DFT results

At the DFT (r2SCAN) level, InGa2AlSb4 [#82] shows a hole mass (harmonic mean over directions) of 0.096 m_e.
At the DFT (r2SCAN) level, Mg2Zn3S4Se [#160] shows a hole mass (harmonic mean over directions) of 0.452 m_e.
At the r²SCAN+D3(BJ)-ATM level, InSbS3 [#36] shows a hole mass (harmonic mean over directions) of 0.570 m_e.
At the DFT-PBEsol level, Rb2GeCl5Br [#107] (remark: doubtful) shows a hole mass (harmonic mean over directions) of 1.224 m_e.
According to DFT-PBEsol, BiCuSeTe [R-3m] has a hole mass (harmonic mean over directions) of 0.200 m_e.
At the DFT (r2SCAN) level, Sc2Se2O6ClF [#6] shows a hole mass (harmonic mean over directions) of 3.402 m_e and a highest zone-centre vibration of the computed cell of 881.8 cm⁻¹.
According to DFT (r2SCAN), RbCdInF6 [#149] (remark: doubtful: two programs disagree under PBEsol) has a hole mass (harmonic mean over directions) of 7.138 m_e.
According to GAM, Ba2GaO3Br [#129] has a hole mass (harmonic mean over directions) of 1.778 m_e.
At the r²SCAN+D3(BJ)-ATM level, Rb2NbO3F [I4mm] shows a hole mass (harmonic mean over directions) of 1.663 m_e.
According to rVV10, ScBrI2 [#8] (remark: doubtful) has a hole mass (harmonic mean over directions) of 1.889 m_e.
At the DFT (r2SCAN) level, NaSbTe2 [#160] shows a hole mass (harmonic mean over directions) of 0.515 m_e.
At the PBEsol+D4 level, RbNaTeI6 [#149] (remark: doubtful) shows a hole mass (harmonic mean over directions) of 3.342 m_e.
According to PBEsol+D3, K5PS [P4/mmm] (remark: doubtful) has a hole mass (harmonic mean over directions) of 0.627 m_e.
At the r²SCAN+D3(BJ) level, CdHe2TiF6 [#225] (remark: doubtful) shows a hole mass (harmonic mean over directions) of 1.068 m_e.
At the DFT (r2SCAN) level, TiSn3S6Se2 [C2/m] shows a hole mass (harmonic mean over directions) of 0.984 m_e.
At the optB88-vdW level, Li2ZnSnSTe3 [#8] (remark: doubtful) shows a hole mass (harmonic mean over directions) of 0.599 m_e.
At the DFT-PBEsol level, CsHSe [#11] shows a hole mass (harmonic mean over directions) of 0.908 m_e.
According to MS2, TaPtGa [#216] has a hole mass (harmonic mean over directions) of 0.255 m_e.
According to EV93, BeAgAuSiS4 [I-4] has a hole mass (harmonic mean over directions) of 1.141 m_e.
According to BEEF-vdW, Tl2HfZrS4Cl2 [Pm] has a hole mass (harmonic mean over directions) of 1.357 m_e and an energy of mixing from TlHfS2Cl and TlZrS2Cl in the P21/m structure of 0.247 meV/atom.
At the DFT-PBEsol level, Na3La3S3Te2Se [#8] shows a hole mass (harmonic mean over directions) of 0.804 m_e, a shear modulus (Hill average) of 19.34 GPa, a Young's modulus (Hill average) of 49.03 GPa, a Poisson's ratio (Hill average) of 0.268 and a longitudinal speed of sound in a polycrystal of 3.670 km/s.
According to DFT-PBEsol, K2Mg3GeP4 [#21] (remark: doubtful) has a hole mass (harmonic mean over directions) of 0.712 m_e.
At the HLE17 level, SrCdSbH [#156] shows a hole mass (harmonic mean over directions) of 0.230 m_e.
At the DFT (r2SCAN) level, CsRb7Te4 [#6] shows a hole mass (harmonic mean over directions) of 1.611 m_e, a highest zone-centre vibration of the computed cell of 101.8 cm⁻¹ and an energy of mixing from Cs2Te and Rb2Te in the Pnma structure of 9.587 meV/atom.